Simulation summary

* BaLaZn₂ (No. 123): r2SCAN resistivity times mean free path along worst axis 26.3 ×10⁻¹⁶ Ω m², spin polarisation of current -12 %
* MgRh6SiP3 (P-6m2): r2SCAN resistivity times mean free path along worst axis 23.0 ×10⁻¹⁶ Ω m²
* SrPd₂P₂ (No. 123): r2SCAN resistivity times mean free path along worst axis 18.9 ×10⁻¹⁶ Ω m²
* Mg₂TiPd₃ (No. 65): r2SCAN resistivity times mean free path along worst axis 13.1 ×10⁻¹⁶ Ω m²
* Mg₂Au₃Zn₂ (No. 65): r2SCAN resistivity times mean free path along worst axis 13.2 ×10⁻¹⁶ Ω m²
* SrNiAgGe₂ (No. 119): r2SCAN resistivity times mean free path along worst axis 13.2 ×10⁻¹⁶ Ω m²
* In₂TaNb₂S₆ (No. 155): r²SCAN+rVV10 resistivity times mean free path along worst axis 449 ×10⁻¹⁶ Ω m²
* SrPt₂AlGe (No. 129): r2SCAN resistivity times mean free path along worst axis 23.3 ×10⁻¹⁶ Ω m²